DFT-PBE run on TaW3 [Cmmm] (remark: doubtful: it includes the strain energy of another functional's geometry) finished: formation energy = -0.04 eV atom⁻¹
PET-OMat-S (machine-learned potential) run on HfMoN2 [P-6m2] finished: formation energy = -1.04 eV atom⁻¹
DFT (LDA) run on intermetallic Ag2Cu3AuSn2 [Pm], +0.5% (001) biaxial strain finished: volume = 15.7 Å³/atom
DFT-PBE run on scandium vanadium telluride (Sc6VTe2) [P-62m] (remark: doubtful: it includes the strain energy of another functional's geometry) finished: formation energy = -0.53 eV atom⁻¹